Simulation summary

formula & space group & system & functional & result & measured \\
\hline
GeAsTe$_{3}$ & R-3 & - & HSE06 hybrid DFT & computed least direct gap 1.74 eV; density 4.73 g/cm³; energy above competing phases 24 meV/atom & - \\
AlGeO3 & P-3 & - & G0W0@r2SCAN, with spin-orbit coupling where it matters, at 300 K & density-of-states mass of the holes by G0W0 1.91 mₑ & - \\
MgAgLiGeTe$_{4}$ & I-4 & gap: G0W0, wavelength: 248, period: 100, width: 30, height: 150 & r2SCAN with the gap of G0W0@r2SCAN, with independent particles & film's refractive index n at 248 nm 2.77; film's extinction coefficient k at 248 nm 1.50 & - \\
Fe8Co7Pd & Pm-3m & (210) surface & r2SCAN meta-GGA & surface energy 2.65 J/m² & - \\
Ti$_{2}$O$_{3}$F$_{2}$ & C2 & - & HSE06 hybrid DFT & computed least direct gap 4.29 eV & - \\
Ti$_{2}$HfSc$_{5}$N$_{8}$ & C2/m & - & r2SCAN meta-GGA & bulk modulus 240 GPa & - \\
sillenite Bi$_{12}$GeO$_{20}$ & - & - & HSE06 hybrid DFT & computed band gap 3.71 eV & optical gap = 3.0 eV (approximate absorption edge) \\
VTi$_{4}$N$_{3}$ & C2/m & - & r2SCAN meta-GGA & formation energy -1.47 eV per atom & - \\
In$_{2}$P$_{2}$O$_{7}$ & P2$_{1}$/c & - & derived from HSE06, and from the Bethe-Salpeter equation (on r2SCAN's bands, from G0W0's gap), with any spin-orbit correction & photon energy of the first bright exciton, with its try's spin-orbit shift 5.60 eV & - \\
VTaRbO$_{5}$F & Cc & - & DD-r2SCANH with spin-orbit coupling & computed band gap 4.53 eV & - \\
Ag2Al2Te3S & C2 & - & r2SCAN's bands fitted to HSE06's (with spin-orbit coupling) & band gap of the bands used, in HSE06 with spin-orbit coupling 2.05 eV & - \\
NiFe$_{3}$ (13-41) & R-3m & - & r2SCAN meta-GGA & work function 4.35 eV & - \\
delafossite copper scandium oxide & R-3m & - & r2SCAN+U & shear modulus 47 GPa; Young's modulus 128 GPa & - \\
ZnCd$_{3}$S$_{4}$ & P6$_{3}$mc & - & r2SCAN+rVV10 & shear modulus 19 GPa; Young's modulus 52 GPa & - \\
GaCdTlCs$_{2}$Se$_{4}$ & P2$_{1}$2$_{1}$2$_{1}$ & - & HSE06 hybrid DFT & formation energy -0.96 eV per atom & - \\
graftonite Fe3(PO4)2 & P21/c & - & HSE06, on the structure from r2SCAN+U, of the electrons alone, at long wavelengths & birefringence 0.015; refractive index 1.747 & Fe3(PO4)2 (sarcopside, P21/c): refractive index = 1.73 (at 589 nm, greatest principal value, natural mineral) \\